| Compound | Space group | System | Theory | Remark | Result |
|---|---|---|---|---|---|
| InGa2Al3Sb6 | P3m1 | - | HISS+SOC | - | electron effective mass 0.09 electron masses |
| Ca₄Po₃Te | #221 | - | hybrid DFT (HSE06) | - | calculated smallest direct gap 2.173 eV |
| KNa₂Au₃P₂ | #166 | - | rev-vdW-DF2 | doubtful: the gap is so narrow that the bands may be inverted | hole mass (harmonic mean over directions) 0.191 m_e |
| Ga₃Al₂P₂N₃ | #160 | - | DFT (r2SCAN) | - | density of states within about 0.2 eV of the Fermi level 0.063 states/eV per atom |
| MgHfNi₄ | #216 | - | DFT (LDA) | - | volume 12.4 Å³ per atom |
| LaRh3Al2 | P6/mmm | on the lattice of LaAg3Al2 | rev-vdW-DF2 | doubtful | density of states within about 0.2 eV of the Fermi level 0.779 states/eV per atom |
| CuSi₂P₃ | #44 | - | hybrid DFT (HSE06) | - | calculated band gap 0.30 eV |
| Cd5SSeTe3 | Cm | - | TPSS | - | calculated band gap 0.55 eV |
| LaAgPt2Tl2 | Cccm | - | DFT (r2SCAN) | - | density 13.00 g/cm³; mean distance to the nearest neighbour 2.897 Å; lattice constant a 5.931 Å; lattice constant b 9.996 Å; lattice constant c 9.013 Å; mean distance from the Tl site to its 6 nearest neighbours 2.816 Å |
| Ti₃NbMoAl | #139 | - | HISS | - | calculated band gap 0.00 eV |
| Co₂MnFe | #123 | - | vdW-DF2 | - | density of states within about 0.4 eV of the Fermi level 0.700 states/eV per atom; spin polarisation near the Fermi level 23.02 %; highest zone-centre vibration of the computed cell 283.3 cm⁻¹; largest spin moment on one atom 3.026 μB |
| AlGeTe₂ | #166 | - | hybrid DFT (HSE06) | - | lowest optical phonon at the zone centre (negative if imaginary) 48.11 cm⁻¹ |